crystal	symmetry	case	method	remark	result
reaction Co(CO)4(g) + SiH3N(CH3)2(g) → CoSi(s) + CH3NCH2(g) + 4 CO(g) + 2 H2(g)	-	-	rev-vdW-DF2	this method missed its lab check, putting depositions too far uphill	electronic reaction energy 2.45 eV; reaction free energy with each gas at 1 bar (200 °C) -0.97 eV; reaction free energy with each gas at 1 bar (300 °C) -1.59 eV; reaction free energy with each gas at 1 bar (400 °C) -2.21 eV
C	Fd$\bar{3}$m, cubic	lattice vacancy paired with substitutional N, net magnetization 0 μB (q = +1), 1 μB (q = 0)	HISS	may be a broken-symmetry spin state; such values missed their lab check	relaxation energy (charge +1, from the geometry of charge 0) 0.12 eV; Huang Rhys factor (charge +1, from the geometry of charge 0) 1.2; effective phonon energy (charge +1, along the +1/0 configuration coordinate) 101 meV; relaxation energy (charge 0, from the geometry of charge +1) 0.13 eV; Huang Rhys factor (charge 0, from the geometry of charge +1) 1.2; effective phonon energy (charge 0, along the +1/0 configuration coordinate) 106 meV
α-cristobalite SiO2(101) with 4.9 single silanols per nm²	-	band of the O-H stretch of OH bonded to Hf and Si (one mode per cell) at the reacting site before the step Hf-O-H* + Ti(OMe)4 → Hf-O-Ti(OMe)3* + MeOH (earlier: HfCl4 binds at O-H and loses Cl as HCl, then H2O replaces the grafted group's Cl with OH, releasing HCl (three times)), 1.6 nm² cell	rev-vdW-DF2	not checked against measurements	infrared intensity (per cell, field normal to the surface) 14 km/mol
atomic H adsorbed on Si-terminated Mo3Si(110) precovered with 7.4 CH3 per nm²	-	1.35 nm² cell	r2SCAN+rVV10//rev-vdW-DF2	the same calculation in rev-vdW-DF2 missed its lab check on clean surfaces; the layer rearranges into a lower form than its reference	formation energy (against H2(g)) -0.31 eV; change in adsorption energy from the clean surface (positive if weaker) -0.16 eV
F-43m GaSb host with tellurium incorporated at 1.56% of the antimony lattice positions (2.7×10²⁰ cm⁻³)	-	periodic doping, neutral charge state, lattice vectors held at pristine r2SCAN+rVV10 values, SOC off	LAK on r2SCAN geometries	not checked against measurements	shift of the valence band edge on doping (aligned at the host's cores) -0.032 eV; spectral weight kept by the valence band edge 99 %; share of the valence band edge on Te 0.7 %; shift of the conduction band edge on doping (aligned at the host's cores) -0.077 eV; spectral weight kept by the conduction band edge 76 %; share of the conduction band edge on Te 2.7 %
initially bare α-Al2O3(0001), then modified (O replaced by 2 F: 7.3 per nm²)	-	recoil ejection of AlF from the surface, kick along the outward normal to the group AlF as a whole, which has 1 Al-O and 2 Al-F bonds to the surface and whose Al lies 0.88 Å below the highest atom, 1.37 nm² cell at 0 K, one trajectory after a recoil of 8.51 eV	r2SCAN molecular dynamics	-	gain in potential energy (at 8.84 fs) 1.48 eV; gain in potential energy (at 19.64 fs) 3.30 eV; gain in potential energy (at 33.35 fs) 4.52 eV; gain in potential energy (at 54.24 fs) 5.18 eV; gain in potential energy (at 77.17 fs) 5.82 eV; gain in potential energy (at 112.55 fs) 6.04 eV
OH⁻-mediated Si–Ge bond scission in the SiGe model cluster Si(SiH$_3$)$_2$(OH)-GeH$_3$ in water	-	3 added explicit waters, c(etchant) = 1 mol/L, along the associative path	r2SCAN-D4/SMD//B3LYP-D4	this method missed its lab check; no saddle was found, so a constrained structure stands in for it	Gibbs energy of the second transition state relative to the separated reactants (Si-Ge breaks, 25 °C) 5.2 kJ/mol
homogeneous gas-phase silylation step NiCl$_2$ + SiHCl$_3$ → Ni(SiCl$_3$)Cl + HCl	-	-	r2SCAN-D4//ωB97X-D3(BJ)	not checked against measurements; an atom bridges the metal and another atom in the product	reaction enthalpy at 298 K 78.3 kJ/mol
hexagonal BN	-	Si-for-B substitution paired with a C-for-N substitution, at the measured lattice, charge +1, spin 1/2, about Cs symmetry, nucleus: B with 2 N at 1.43 to 1.44 Å and 1 C at 1.51 Å, 1.51 Å from the atom with the most spin, mean of 2 alike	PBEsol on HSE06 geometries	-	isotropic ¹¹B hyperfine coupling a -15.3 MHz; axial ¹¹B hyperfine coupling b (A∥ = a + 2b) 2.11 MHz; quadrupole coupling eQVzz/h of ¹¹B 3.77 MHz; net spin on the atom (in its Voronoi cell) 0.027 electrons
bare RuO2(110)	-	ordered monolayer of the sulfonic acid C6H6O3S (R-SO3H → RSO3* + H*, R = phenyl, H* on a surface anion), 2.55 molecules per nm², 1 per cell	rev-vdW-DF2	not checked against measurements; r2SCAN+rVV10's magnetism here may be an artefact	work function of the uncoated surface 5.67 eV
near-interface Si dangling bond with two O and one Si back-bonds at SiO$_2$ on Si(111)	-	1.4 Å into the amorphous SiO2 from interface 1, total charge 0, reaction: Si• + H2O → Si-OH + H	hybrid DFT (HSE06)	one path at one site in one model; the bonds that change differ from those named; the released atom ends up bonded, not free; an end point may not be fully relaxed; the path dips below its end; only one step of a longer route, starting from an intermediate; not checked against measurements	reverse barrier 0.64 eV
pristine Cu(111)	-	band of the symmetric Ru-O stretch of O bonded to three Cu and Ru (mixed with the antisymmetric Cu-O stretch of O bonded to three Cu and Ru; one mode per cell) at the reacting site after the step RuO4 → RuO3* + O*, in-plane cell area of 0.9 nm²	r2SCAN+rVV10	the product may have lower forms	mean length of the stretching bonds 1.892 Å; Cartesian force constant between the bond's two atoms (along the bond) 13.1 eV/Å²; share of the named motion in the band 57 %
amorphous indium gallium zinc oxide with an atomic ratio of In:Ga:Zn = 10:1:1	-	O vacancy holding one H (charge 0; as H on metal; the missing O was bonded to 2 In and 1 Ga; nearest metals Ga at 2.1 Å, In at 2.4 Å, In at 2.8 Å, In at 3.2 Å and In at 3.5 Å)	HSE06 on r2SCAN geometries	not checked against measurements; a learned potential made the glass; it may ionize in a larger cell; this form is never the stable one in HSE06	standard deviation of the whole ESR pattern from In, Ga and H hyperfine splittings 654.7 mT; standard deviation of the whole ESR pattern from In, Ga and H hyperfine splittings (without the nucleus that adds most) 26.4 mT; participation ratio of the spin (as a share of a cell of about 180 atoms) 0.026
gas-phase reaction Ti(N(CH3)2)4 + SiH3NHSiH3 → Ti(N(SiH3)2)(N(CH3)2)3 + HN(CH3)2	-	second reactant: a molecular model of an imide bridge; surface modeled: silicon nitride	PW6B95-D3(BJ)//ωB97X-D3(BJ)	not checked against measurements	reaction enthalpy at 298 K -32.0 kJ/mol
AlN	P63mc	ordered alloy with C on 1 of 8 Al sites, wurtzite structure, neutral Al7CN8 cell of symmetry Cm, in shear on (10-10) along [-12-10], other stresses relaxed	DFT (r2SCAN)	the cell distorts with no load, and only one orientation of that was followed	strain normal to the plane (at 1.4% shear strain) 0.0 %; strain normal to the plane (at 3.5% shear strain) 0.1 %; strain normal to the plane (at 7% shear strain) 0.5 %; strain normal to the plane (at 10.5% shear strain) 1.0 %; strain normal to the plane (at 14% shear strain) 1.7 %; strain normal to the plane (at 17.5% shear strain) 2.4 %
polar orthorhombic (Pca21) ZrO2 with Zn on 6.25% of the cation sites and Mo on 6.25% of the cation sites	-	stress-free, one quasi-random Zr28Zn2Mo2O64 cell	DFT-PBEsol	-	mean static permittivity (at fixed strain) 29.3; static permittivity along the long axis a (at fixed strain) 24.0; static permittivity along b (at fixed strain) 32.0; static permittivity along the polar axis c (at fixed strain) 31.8
Mg1 O1	-	Ti-for-Mg substitution paired with a N-for-O substitution, charge 0, spin 1/2, about C4v symmetry, nucleus: O with 5 Mg at 2.12 to 2.14 Å and 1 Ti at 2.20 Å, 2.2 Å from the atom with the most spin	DD-PBE0 on HSE06 geometries	-	isotropic ¹⁷O hyperfine coupling a 0.21 MHz; axial ¹⁷O hyperfine coupling b (A∥ = a + 2b) -0.48 MHz; quadrupole coupling eQVzz/h of ¹⁷O -0.20 MHz; net spin on the atom (in its Voronoi cell) -0.001 electrons
the gas-phase reaction WCp2H2 → WCpH2 + Cp	-	-	a collision-limit estimate on r2SCAN-D4//PBE0-D3(BJ)	not checked against measurements; a ground state's spin is unsure	log10 of an upper bound on the high-pressure rate constant in s⁻¹ (200 °C) -32.8; log10 of an upper bound on the high-pressure rate constant in s⁻¹ (300 °C) -23.0; log10 of an upper bound on the high-pressure rate constant in s⁻¹ (400 °C) -16.1
S2 W1	P6$_3$/mmc, hexagonal	2H, uniaxial tensile stress along [2$\bar{1}$$\bar{1}$0]	r2SCAN+rVV10	the structure may change to another form before the highest stress	distance between the W-S neighbours that the load stretches most (at 20% tensile strain) 2.519 Å; distance between the W-S neighbours that the load stretches most (at 22.5% tensile strain) 2.534 Å; distance between the W-S neighbours that the load stretches most (at 25% tensile strain) 2.546 Å
Mg on Ir's site in amorphous Ir45Ta55	-	mean over sites	DFT (r2SCAN)	a learned potential made the glass	Bader charge of Mg 1.57 e; Bader volume of Mg 5.0 Å³; magnetic moment of Mg 0 μB; distance from Mg to its nearest atom 2.56 Å
Ga1 N1	-	Zn-for-Ga substitution paired with a F-for-N substitution, charge -1, atom: F with 2 Ga at 1.89 to 2.14 Å and 1 Zn at 2.08 Å, part of the defect	HSE06 ΔSCF on r2SCAN geometries	such values missed their lab check, which had only other elements	core-level F 1s binding-energy shift (relative to F on N's site at charge +2) -2.78 eV
intermediate in the aqueous cleavage of the Si-O bond of Si(CH2CH2CF3)(CH3)2-OSiH3 (a cluster model of a silylated oxide or low-k film) by OH⁻	-	3 further explicit waters, etchant at 1 mol/L, associative path; at this point: adduct	ωB97M-V/SMD//B3LYP-D4	-	Si-O Wiberg bond order (bond to the leaving group) 0.48; intrinsic atomic orbital charge on the central Si 1.52 e; intrinsic atomic orbital charge on the leaving O -1.05 e
amorphous indium gallium zinc oxide with an atomic ratio of In:Ga:Zn = 3:1:1	-	In atom (bonded to 6 O; 3.92 Å from the defect) at an O vacancy with one H 4.0 Å away (charge -1; as H on metal; the missing O was bonded to 2 In and 2 Zn; the metals nearest to the vacant site are Ga at 1.6 Å, In at 1.6 Å, Zn at 2.1 Å, Ga at 3.2 Å and Zn at 3.4 Å)	DFT (r2SCAN)	not checked against measurements; a learned potential made the glass; it may ionize in a larger cell; metals trap two of the electrons, and in HSE06 such forms are almost never as stable as charge +1; without the cell's charged background, about 0.2 eV higher per unit of positive charge; with the core hole its sign may differ	initial-state In 1s binding-energy shift (relative to its element's mean in the defect-free film) -0.39 eV; initial-state In 1s binding-energy shift (relative to the same atom without the defect) 0.03 eV
cubic Y$_2$O$_3$	Ia$\bar{3}$, cubic	Si-for-Y substitution, Y site, CN = 6 (O), d$_{avg}$ = 2.28 Å, M = 1 μB (q = 0), 0 μB (q = -1), metastable at q = -1	HISS	one charge is never the lowest (negative U); the host itself traps this carrier about as well; this method missed its lab check	transition level above valence band (0/-1) 6.33 eV; transition level below conduction band (0/-1) 0.09 eV
Al	Fm$\bar{3}$m, cubic	N adatom on the (111) surface, unreconstructed vicinal (332), close-packed B-type steps (triangular microfacet), terrace width 13.1 Å, one N per 8.5 Å of step length, N in an fcc site at the step, bound to 2 step-edge and 1 terrace Al	RPBE on rescaled PBEsol geometries	not checked against measurements	energy relative to its best terrace site -0.09 eV
amorphous HfO2 with 6.7 OH per nm²	-	F atom (bonded to Cl; one of 2 alike) of intact adsorbed ClF3, coverage 0.84 per nm²	r2SCAN ΔSCF on r2SCAN+rVV10 geometries	not checked against measurements; one small patch, and a learned potential made the glass; at best metastable, as a reacted form is lower	initial-state part of the F 1s shift (relative to F bonded to Cl in gaseous ClF3, a mean over 2 such atoms) -2.60 eV
gas-phase dissociative ionization e⁻ + TiPh(OMe)3 → TiPh(OMe)2⁺ (rearranged) + OCH3 + 2 e⁻	-	-	ωB97M-V//ωB97X-D3(BJ)	not checked against measurements	thermochemical threshold energy at 0 K 10.58 eV
monoclinic ZrO$_2$	P2$_1$/c, monoclinic	interstitial N atom, spin magnetic moments of 1 and 0 μB in charge states +4 and +3, respectively, metastable in charge state +4	HISS	one charge is never the lowest (negative U); the host also self-traps holes; from an extrapolated curve; such barriers missed their lab check, and real ones can be far lower	Marcus capture barrier (hole capture at charge +3) 0.15 eV
SiH$_2$I$_2$* dissociation to SiHI$_2$* + H* over Cl-precovered (10.3 nm⁻²), Si-terminated C54-TiSi$_2$(111)	-	in-plane cell area 1.36 nm²	harmonic transition-state theory on r2SCAN+rVV10//rev-vdW-DF2	the same calculation in rev-vdW-DF2 missed its lab check on clean surfaces' barriers; the surface itself rearranges; the layer rearranges into a lower form than its reference; the layer has a lower arrangement that the search missed; counts from the reactant's rearranged layer; may include a further rebuilding of the surface; the barrier may be too low, as DFT didn't follow the whole path	log10 of the forward rate constant in s⁻¹ (200 °C) -3.7; log10 of the forward rate constant in s⁻¹ (300 °C) -0.7; log10 of the forward rate constant in s⁻¹ (400 °C) 1.3
a-In-Ga-O (cation ratio In:Ga = 3:1)	-	O atom (bonded to 1 In and 2 Ga; 3.23 Å from the defect) at an O vacancy (charge +2; the missing O was bonded to 3 In; nearest metals In at 2.4 Å, In at 2.6 Å, In at 2.8 Å, In at 2.8 Å and Ga at 2.9 Å)	DFT (r2SCAN)	not checked against measurements; a learned potential made the glass; without the cell's charged background, about 0.2 eV higher per unit of positive charge; with the core hole its sign may differ	initial-state O 1s binding-energy shift (relative to its element's mean in the defect-free film) 0.52 eV; initial-state O 1s binding-energy shift (relative to the same atom without the defect) -0.09 eV
elementary step SiCl$_3$N(C(CH$_3$)(NCH$_3$))(CH$_3$)* → SiCl$_3$* + Me-amd* on CoSi$_2$(110) with mixed Co/Si termination	-	Me-amd: N,N'-dimethylacetamidinate	optB88-vdW//rev-vdW-DF2	not checked against measurements; a lower, chelated state may have been missed	reaction energy (each species adsorbed separately) -1.45 eV
clean c-TaN(100) with a distorted structure	-	C atom (bonded to H, 2 C and Mg, and to Ta of the surface; C-C 1.57 to 1.63 Å, C-Mg 2.20 Å, C-surface Ta 2.38 Å; one of 2 alike) of intact adsorbed MgCp2, adsorption density 0.65 nm⁻²	PBEsol ΔSCF on r2SCAN+rVV10 geometries	its lab check passed, but had no case like this; the thin slab distorts; the surface is metastable, as it has a lower form; partly dissociated, with a bond stretched by over 18%; the slab is probably too thin, so it may be 0.4 eV off	core-level C 1s binding energy (from the Fermi level, calibrated to one measured line) 284.32 eV